First-principles data

DFT (r2SCAN) gives the strontium palladium oxide Sr2Pd3O8 (space group R-3m) a Pd 4d orbital occupancy per atom of 7.9, a normalized first moment of the occupied Pd 4d projected density of states about the VBM of -4.01 eV, an O 2p orbital occupancy per atom of 4.9 and a normalized first moment of the occupied O 2p projected density of states about the VBM of -3.08 eV.
DFT (r2SCAN) predicts that intermetallic Sr3Pt2Zn9 (space group Immm) has a Pt 5d orbital occupancy per atom of 9.4, a DOS-weighted average of E − EF over occupied Pt 5d states of -3.16 eV, a Zn 3d orbital occupancy per atom of 10 and a DOS-weighted average of E − EF over occupied Zn 3d states of -7.43 eV.
DFT (r2SCAN) gives the barium copper arsenide Ba2Cu6As5 (space group I4/mmm) a Ba 5p orbital occupancy per atom of 6.0, a DOS-weighted average of E − EF over occupied Ba 5p states of -13.58 eV, a Cu 3d orbital occupancy per atom of 9.7, a DOS-weighted average of E − EF over occupied Cu 3d states of -3.10 eV, an As 4s orbital occupancy per atom of 1.8 and a DOS-weighted average of E − EF over occupied As 4s states of -11.10 eV.
DFT (r2SCAN) gives intermetallic La3NiAl (space group P42/mnm) a La 5d orbital occupancy per atom of 2.4, a DOS-weighted average of E − EF over occupied La 5d states of -1.54 eV, a La 4f orbital occupancy per atom of 0.2, a DOS-weighted average of E − EF over occupied La 4f states of -1.24 eV, a Ni 3d orbital occupancy per atom of 8.8 and a DOS-weighted average of E − EF over occupied Ni 3d states of -2.16 eV.
DFT (r2SCAN) gives Y4SiAsS2 (space group P2/m) an Y 4d orbital occupancy per atom of 2.0, a Si 3p orbital occupancy per atom of 3.2, a DOS-weighted average of E − EF over occupied Si 3p states of -1.84 eV, an As 4s orbital occupancy per atom of 1.5, a DOS-weighted average of E − EF over occupied As 4s states of -11.21 eV and an As 4p orbital occupancy per atom of 3.9.
DFT (r2SCAN) predicts that the hafnium nickel palladium arsenide Hf3NiPd3As4 (space group Pm) has an As 4s orbital occupancy per atom of 1.5, a DOS-weighted average of E − EF over occupied As 4s states of -12.23 eV, an As 4p orbital occupancy per atom of 3.7 and a DOS-weighted average of E − EF over occupied As 4p states of -4.37 eV.
r²SCAN+rVV10 gives C14H16CdN2O6S (space group C2/c) a C 2p orbital occupancy per atom of 2.8, a normalized first moment of the occupied C 2p projected density of states about the VBM of -4.77 eV, an O 2p orbital occupancy per atom of 5.0, a normalized first moment of the occupied O 2p projected density of states about the VBM of -3.46 eV, a S 3p orbital occupancy per atom of 1.2 and a normalized first moment of the occupied S 3p projected density of states about the VBM of -6.30 eV.
DFT (r2SCAN) gives intermetallic LaMgCu (space group Pmma) a La 5d orbital occupancy per atom of 2.6, a DOS-weighted average of E − EF over occupied La 5d states of -1.64 eV, a La 4f orbital occupancy per atom of 0.1, a DOS-weighted average of E − EF over occupied La 4f states of -1.22 eV, a Cu 3d orbital occupancy per atom of 9.7 and a DOS-weighted average of E − EF over occupied Cu 3d states of -3.21 eV.